Compound, Space group, Case, Functional, Remark, Result
VPd5As, P4/mmm, -, DFT-PBEsol, -, Hill-averaged shear modulus GH 65.15 GPa; VRH-averaged elastic modulus E 174.9 GPa; elastic modulus C11 249.3 GPa; elastic modulus C12 155.0 GPa; elastic modulus C13 153.1 GPa; elastic modulus C33 244.0 GPa
triclinic NS2, No. 2, at 4.5 GPa, DFT (LDA), -, Hill-averaged shear modulus GH 26.16 GPa; VRH-averaged elastic modulus E 68.68 GPa; VRH Poisson's ratio 0.313
rhombohedral Na3SbF6, No. 146, -, SevenNet-l3i5 (machine-learned potential), -, Hill-averaged shear modulus GH 13.98 GPa; VRH-averaged elastic modulus E 36.52 GPa; elastic modulus C11 58.13 GPa; elastic modulus C12 29.50 GPa; elastic modulus C13 21.18 GPa; elastic modulus C33 35.74 GPa
trigonal Ir2Cu4Al9, No. 164, -, SevenNet-0 (machine-learned potential), -, Hill-averaged shear modulus GH 19.66 GPa; VRH-averaged elastic modulus E 55.84 GPa; elastic modulus C11 140.1 GPa; elastic modulus C12 104.2 GPa; elastic modulus C13 93.04 GPa; elastic modulus C33 197.9 GPa
RaZn2P2, P-3m1, -, PET-MAD-S 1.6 (machine-learned potential), -, Hill-averaged shear modulus GH 34.88 GPa; VRH-averaged elastic modulus E 86.81 GPa; elastic modulus C11 101.0 GPa; elastic modulus C12 26.33 GPa; elastic modulus C13 32.61 GPa; elastic modulus C33 128.5 GPa
orthorhombic Sb2Te2Se, No. 71, -, DFT-PBEsol, -, Hill-averaged shear modulus GH 17.20 GPa; VRH-averaged elastic modulus E 45.07 GPa; VRH Poisson's ratio 0.310; polycrystalline longitudinal elastic wave velocity vl 3.144 km s⁻¹; vt (polycrystal) 1.651 km s⁻¹; θD from elastic constants 176.1 K
MnCo5P, P4/mmm, -, MACE-MPA-0 (machine-learned potential), -, Hill-averaged shear modulus GH 95.87 GPa; VRH-averaged elastic modulus E 242.9 GPa; elastic modulus C11 265.4 GPa; elastic modulus C12 116.2 GPa; elastic modulus C13 132.0 GPa; elastic modulus C33 271.2 GPa
Cr2TiVN4, Cm, -, PET-OMat-S (machine-learned potential), -, Hill-averaged shear modulus GH 105.8 GPa; VRH-averaged elastic modulus E 278.1 GPa; VRH Poisson's ratio 0.315; polycrystalline longitudinal elastic wave velocity vl 8.082 km s⁻¹; vt (polycrystal) 4.204 km s⁻¹; θD from elastic constants 673.9 K
tetragonal CdAl2O4, No. 111, -, DFT-r2SCAN, -, Hill-averaged shear modulus GH 39.80 GPa; VRH-averaged elastic modulus E 107.1 GPa; elastic modulus C11 145.6 GPa; elastic modulus C12 116.0 GPa; elastic modulus C13 82.85 GPa
triclinic C6H8I4Hg2N2, No. 2, -, rVV10, -, Hill-averaged shear modulus GH 4.85 GPa; VRH-averaged elastic modulus E 12.86 GPa; VRH Poisson's ratio 0.325
Ca4ZnPb2, R-3m, -, DFT-PBEsol, -, Hill-averaged shear modulus GH 23.61 GPa; VRH-averaged elastic modulus E 57.33 GPa; elastic modulus C11 66.23 GPa; elastic modulus C12 18.10 GPa; elastic modulus C13 16.50 GPa; elastic modulus C33 65.92 GPa
monoclinic C3H3ClN2O3, No. 11, -, r2SCAN+D3(BJ), -, Hill-averaged shear modulus GH 5.33 GPa; VRH-averaged elastic modulus E 13.82 GPa; VRH Poisson's ratio 0.296
tetragonal ScMnPb, No. 129, -, DFT-r2SCAN, doubtful, Hill-averaged shear modulus GH 43.66 GPa; VRH-averaged elastic modulus E 109.0 GPa; elastic modulus C11 122.9 GPa; elastic modulus C12 59.12 GPa; elastic modulus C13 34.72 GPa; elastic modulus C33 144.9 GPa
tetragonal Ga5Sn3, No. 123, -, PET-OMAD-S (machine-learned potential), -, Hill-averaged shear modulus GH 6.14 GPa; VRH-averaged elastic modulus E 17.73 GPa; elastic modulus C11 66.08 GPa; elastic modulus C12 48.95 GPa; elastic modulus C13 47.23 GPa; elastic modulus C33 58.55 GPa
tetragonal Ta3Cu2, No. 139, -, EAM (force field), -, Hill-averaged shear modulus GH 42.67 GPa; VRH-averaged elastic modulus E 115.1 GPa; elastic modulus C11 147.0 GPa; elastic modulus C12 118.0 GPa; elastic modulus C13 110.8 GPa; elastic modulus C33 170.4 GPa
cubic TiNi5, No. 216, -, SevenNet-l3i5 (machine-learned potential), -, Hill-averaged shear modulus GH 75.18 GPa; VRH-averaged elastic modulus E 203.2 GPa; elastic modulus C11 307.8 GPa; elastic modulus C12 188.4 GPa; elastic modulus C44 87.70 GPa; VRH Poisson's ratio 0.352
rhombohedral KTlBr2, No. 166, in the KTlI2 lattice, DFT (LDA), -, Hill-averaged shear modulus GH 6.62 GPa; VRH-averaged elastic modulus E 16.07 GPa; elastic modulus C11 17.44 GPa; elastic modulus C12 4.40 GPa; elastic modulus C13 5.81 GPa
tetragonal Ti7Ru, No. 139, -, MACE-MPA-0 (machine-learned potential), -, Hill-averaged shear modulus GH 27.07 GPa; VRH-averaged elastic modulus E 75.88 GPa; elastic modulus C11 160.3 GPa; elastic modulus C12 111.3 GPa; elastic modulus C13 110.2 GPa; elastic modulus C33 174.9 GPa
monoclinic Sr2CaIn2As4, No. 12, -, PET-MAD-S 1.6 (machine-learned potential), -, Hill-averaged shear modulus GH 22.48 GPa; VRH-averaged elastic modulus E 57.24 GPa; VRH Poisson's ratio 0.273; polycrystalline longitudinal elastic wave velocity vl 3.779 km s⁻¹; vt (polycrystal) 2.111 km s⁻¹; θD from elastic constants 232.5 K
Ni3Al5, Cmmm, -, SevenNet-0 (machine-learned potential), -, Hill-averaged shear modulus GH 32.03 GPa; VRH-averaged elastic modulus E 89.37 GPa; highest zone-center phonon frequency of the computed cell 370.3 cm-1; VRH Poisson's ratio 0.395; polycrystalline longitudinal elastic wave velocity vl 6.083 km s⁻¹; vt (polycrystal) 2.535 km s⁻¹
SnSiGe2, Pmm2, -, DFT-r2SCAN, -, Hill-averaged shear modulus GH 46.50 GPa; VRH-averaged elastic modulus E 113.0 GPa; VRH Poisson's ratio 0.215; empirical Vickers hardness estimate 7.021 GPa; polycrystalline longitudinal elastic wave velocity vl 5.132 km s⁻¹; vt (polycrystal) 3.092 km s⁻¹
trigonal Ti5Cu3Al2, No. 156, -, EAM (force field), -, Hill-averaged shear modulus GH 30.82 GPa; VRH-averaged elastic modulus E 82.95 GPa; elastic modulus C11 138.8 GPa; elastic modulus C12 84.87 GPa; elastic modulus C13 53.82 GPa; elastic modulus C33 146.2 GPa
RbHgTlCl6, P312, on the lattice of CsHgTlCl6, PET-OMAD-S (machine-learned potential), -, Hill-averaged shear modulus GH 3.37 GPa; VRH-averaged elastic modulus E 9.19 GPa; elastic modulus C11 20.25 GPa; elastic modulus C12 13.32 GPa; elastic modulus C13 4.91 GPa; elastic modulus C33 16.54 GPa
Pd8In, I4/mmm, -, PET-OMat-S (machine-learned potential), -, Hill-averaged shear modulus GH 38.04 GPa; VRH-averaged elastic modulus E 105.0 GPa; elastic modulus C11 223.9 GPa; elastic modulus C12 86.16 GPa; elastic modulus C13 131.3 GPa; elastic modulus C33 170.2 GPa
trigonal Ga2Al4Sb5P, No. 156, -, PET-OMat-S (machine-learned potential), -, Hill-averaged shear modulus GH 28.66 GPa; VRH-averaged elastic modulus E 72.15 GPa; elastic modulus C11 90.37 GPa; elastic modulus C12 32.98 GPa; elastic modulus C13 24.14 GPa; elastic modulus C33 105.8 GPa
Pd3Cu3Sn2, Pmmm, -, PET-OMat-S (machine-learned potential), -, Hill-averaged shear modulus GH 32.57 GPa; VRH-averaged elastic modulus E 90.01 GPa; VRH Poisson's ratio 0.382; polycrystalline longitudinal elastic wave velocity vl 4.123 km s⁻¹; vt (polycrystal) 1.802 km s⁻¹; θD from elastic constants 243.2 K
rhombohedral LuCuAl4Ge2, No. 166, -, PET-OMat-S (machine-learned potential), -, Hill-averaged shear modulus GH 43.59 GPa; VRH-averaged elastic modulus E 111.0 GPa; elastic modulus C11 147.9 GPa; elastic modulus C12 55.47 GPa; elastic modulus C13 50.94 GPa; elastic modulus C33 127.8 GPa
orthorhombic TaPd3, No. 59, in the TaNi3 lattice, PET-OMat-S (machine-learned potential), -, Hill-averaged shear modulus GH 194.6 GPa; VRH-averaged elastic modulus E 527.1 GPa; VRH Poisson's ratio 0.354; polycrystalline longitudinal elastic wave velocity vl 7.144 km s⁻¹; vt (polycrystal) 3.393 km s⁻¹; θD from elastic constants 492.5 K
orthorhombic LaAgO3, No. 40, -, SevenNet-l3i5 (machine-learned potential), -, Hill-averaged shear modulus GH 35.14 GPa; VRH-averaged elastic modulus E 93.06 GPa; VRH Poisson's ratio 0.324; polycrystalline longitudinal elastic wave velocity vl 4.621 km s⁻¹; vt (polycrystal) 2.357 km s⁻¹; θD from elastic constants 315.5 K
monoclinic ordered CaPb2Se1.5S1.5, No. 10, -, SevenNet-l3i5 (machine-learned potential), -, Hill-averaged shear modulus GH 25.05 GPa; VRH-averaged elastic modulus E 64.35 GPa; VRH Poisson's ratio 0.284; polycrystalline longitudinal elastic wave velocity vl 3.650 km s⁻¹; vt (polycrystal) 2.003 km s⁻¹; θD from elastic constants 220.2 K
rhombohedral CdSiF6, No. 148, -, DFT-PBEsol, -, Hill-averaged shear modulus GH 21.79 GPa; VRH-averaged elastic modulus E 50.84 GPa; elastic modulus C11 50.64 GPa; elastic modulus C12 -3.10 GPa; elastic modulus C13 20.89 GPa
rhombohedral Ca3CrO6, No. 146, -, MACE-MPA-0 (machine-learned potential), -, Hill-averaged shear modulus GH 26.30 GPa; VRH-averaged elastic modulus E 70.96 GPa; elastic modulus C11 155.1 GPa; elastic modulus C12 78.04 GPa; elastic modulus C13 63.21 GPa; elastic modulus C33 69.47 GPa